Calculated properties

## amorphous ternary oxide containing indium and zinc in a mole ratio of 1 to 3, 81 O atoms, defect-free, melt-quenched sample 6
r2SCAN meta-GGA results
remark: not checked against measurements; a learned potential made the glass
initial-state ΔBE(O 1s), avg. of the 13 atoms bonded to 2 In + 2 Zn vs. avg. of all O: 0.04 eV
initial-state ΔBE(O 1s), avg. of the 7 atoms bonded to 3 In + 1 Zn vs. avg. of all O: 0.03 eV
initial-state ΔBE(O 1s), avg. of the 5 atoms bonded to 1 In + 2 Zn vs. avg. of all O: -0.37 eV
initial-state ΔBE(O 1s), avg. of the 33 atoms bonded to 1 In + 3 Zn vs. avg. of all O: 0.11 eV
mean initial-state 1s binding energy of the 3 O atoms bound to 3 Zn minus that of all O atoms: -0.57 eV
mean initial-state 1s binding energy of the 16 O atoms bound to 4 Zn minus that of all O atoms: -0.06 eV